First-principles data

| Crystal | System | Method | Remark | Specific surface energy [J/m^2] | expt. |
|---|---|---|---|---|---|
| trirutile-type Ta2MgO6(001) slab | 18.4 Å thick | GGA-PBE | doubtful: it includes the strain energy of another functional's geometry | 2.0 | - |
| hcp Ag(0001) slab | 11.8 Å thick | SevenNet-0 (machine-learned potential) | - | 0.7 | Ag (Fm-3m): mean surface energy = 1.13 J/m² (solid-vapor) |